{"compound": "tetragonal intermetallic Ir3Ga2Al", "space_group": "P4/mmm", "method": "PBEsol", "formation energy per atom [eV per atom]": -0.6}
{"compound": "cubic lithium silver aluminum fluoride (LiAg2AlF6)", "space_group": "Fm-3m", "method": "PBEsol+D3(BJ)", "remark": "doubtful: it includes the strain energy of another functional's geometry", "formation energy per atom [eV per atom]": -2.3}
{"compound": "CsNa2As", "space_group": "R-3m", "method": "PET-MAD-S 1.6 (machine-learned potential)", "formation energy per atom [eV per atom]": -0.5}
{"compound": "hexagonal hafnium zirconium niobium nitride (HfZrNbN3)", "space_group": "P6_3mc", "method": "OFR2", "formation energy per atom [eV per atom]": -1.8}
{"compound": "AgCuIn2Se4", "space_group": "I-42m", "method": "TPSS", "remark": "doubtful: it includes the strain energy of another functional's geometry", "formation energy per atom [eV per atom]": -0.4}
{"compound": "trigonal V2HfC2N", "space_group": "P3m1", "method": "HSE06", "remark": "doubtful: it includes the strain energy of another functional's geometry", "formation energy per atom [eV per atom]": -0.9}
{"compound": "tetragonal yttrium scandium indium nitride (YScInN3)", "space_group": "I4mm", "method": "WC", "remark": "doubtful: it includes the strain energy of another functional's geometry", "formation energy per atom [eV per atom]": -1.2}
{"compound": "monoclinic yttrium zirconium titanium nitride (Y3Zr2TiN6)", "space_group": "C2/m", "method": "PET-OMAD-S (machine-learned potential)", "formation energy per atom [eV per atom]": -1.9}
{"compound": "tetragonal intermetallic Ta4Rh3Au", "space_group": "I4/mmm", "method": "PBEsol", "formation energy per atom [eV per atom]": -0.4}
{"compound": "tetragonal ScK2BO4", "space_group": "I-4", "method": "r²SCAN", "formation energy per atom [eV per atom]": -2.6}
{"compound": "triclinic AlGa2In3P2As4", "space_group": "P1", "method": "MACE-MPA-0 (machine-learned potential)", "formation energy per atom [eV per atom]": -0.3}
{"compound": "rhombohedral barium platinum hydride (BaPtH2)", "space_group": "R-3m", "method": "r²SCAN", "formation energy per atom [eV per atom]": -0.7}
{"compound": "tetragonal calcium platinum nitride (CaPtN)", "space_group": "P4_2/mmc", "method": "HSE06", "formation energy per atom [eV per atom]": -0.7}
{"compound": "Pd7Cu", "space_group": "Fm-3m", "method": "HSE06", "remark": "doubtful: it includes the strain energy of another functional's geometry", "formation energy per atom [eV per atom]": -0.1}
{"compound": "cubic hafnium copper selenide (HfCu3Se4)", "space_group": "P-43m", "method": "PET-MAD-S 1.6 (machine-learned potential)", "formation energy per atom [eV per atom]": -0.6}
{"compound": "CuAuCdSiTe4", "space_group": "I-4", "method": "PBEsol", "formation energy per atom [eV per atom]": -0.1}
{"compound": "monoclinic zirconium tin sulfide (ZrSnS4)", "space_group": "P2/m", "method": "rVV10", "formation energy per atom [eV per atom]": -1.0}
{"compound": "monoclinic calcium magnesium potassium iodide (CaMgK2I6)", "space_group": "Pm", "method": "rVV10", "formation energy per atom [eV per atom]": -1.7}
{"compound": "rhombohedral lithium indium oxide", "space_group": "R-3m", "method": "TM", "formation energy per atom [eV per atom]": -1.9}
{"compound": "tetragonal In4PAsSb2", "space_group": "I-42m", "method": "MS2", "remark": "doubtful: it includes the strain energy of another functional's geometry", "formation energy per atom [eV per atom]": -0.1}
{"compound": "monoclinic Y4AsP2Se", "space_group": "P2/m", "method": "HSE06", "formation energy per atom [eV per atom]": -2.0}
{"compound": "hexagonal intermetallic PtAg5", "space_group": "P-62m", "method": "PBEsol", "formation energy per atom [eV per atom]": 0.0}
{"compound": "trigonal CGe6Si", "space_group": "P3m1", "method": "mBEEF", "remark": "doubtful: it includes the strain energy of another functional's geometry", "formation energy per atom [eV per atom]": 0.3}
{"compound": "NbTi3Si4", "space_group": "Pm", "method": "r²SCAN", "formation energy per atom [eV per atom]": -0.8}